When gas-phase abstraction from SiHCl3 by NH2 to form SiCl3 and NH3 is calculated with PBE0-D3(BJ)//ωB97X-D3(BJ) (remark: the same calculation in ωB97M-V missed its lab check on activation energies), the ΔH‡ (298 K, doublet path, vs. separated reactants) is -2.0 kJ/mol.
When a Zn atom (bonded to 4 O; 2.67 Å from the defect) at an O vacancy holding two H (charge +2; as one H on metal and a hydroxyl; the missing O was bonded to 3 In and 1 Zn; nearest metals In at 2.0 Å, In at 2.3 Å, In at 2.4 Å, Zn at 2.4 Å and Zn at 3.0 Å) in amorphous form of InGaZnO4 is calculated with LAK on r2SCAN geometries (remark: such values missed their lab check; a learned potential made the glass; the sign means little, as η is near 1), the ⁶⁷Zn C_Q is 15.1 MHz.
We ran rev-vdW-DF2 on one tungsten atom incorporated on the molybdenum sublattice of tetragonal MoSi2 at 5.0 Å below the silicon-terminated (112) face (remark: this method missed its lab check on pure metals) and found that its substitution energy E_sub (W on the Mo site, elemental solid reference states) is 0.46 eV.
We ran HSE06 on the fluorine interstitial (F(i)) in α-Al2O3 (R-3c) (ground-state configuration along the migration path) (remark: a rival form or path lies close; not checked against measurements) and found that its Ω_rel for q = +1 with EF at the valence-band maximum is 12.2 Å3 and its charge-state +1 relaxation volume, Fermi level pinned to the conduction band edge is 20.4 Å3.